ordered Cd$_{0.6}$Hg$_{0.4}$Se in I$\bar{4}$m2, biaxially strained by -3.6% in the (110) plane, cell otherwise fixed | PBEsol | mean NN distance 2.580 angstrom | minimum distance from Se to its nearest neighbors 2.575 angstrom | longest Se bond length in the first coordination shell 2.597 angstrom
HfZrSe6, sheet, +3% biaxial strain in its plane | PBEsol | mean NN distance 2.552 angstrom | distance between the outermost atomic planes 6.003 angstrom | minimum distance from Zr to its nearest neighbors 2.737 angstrom | longest Zr bond length in the first coordination shell 2.905 angstrom
CoNiAl$_2$ in Pm, biaxially strained by +1.6% in the (001) plane, cell otherwise fixed | PBEsol | mean NN distance 2.431 angstrom | minimum distance from Co to its nearest neighbors 2.364 angstrom | longest Co bond length in the first coordination shell 3.063 angstrom
Ta$_3$SiC$_4$ in P$\bar{4}$3m, sheared by +2.25% between the [001] and [110] axes | PBEsol | mean NN distance 1.974 angstrom | minimum distance from Ta to its nearest neighbors 2.075 angstrom | longest Ta bond length in the first coordination shell 2.089 angstrom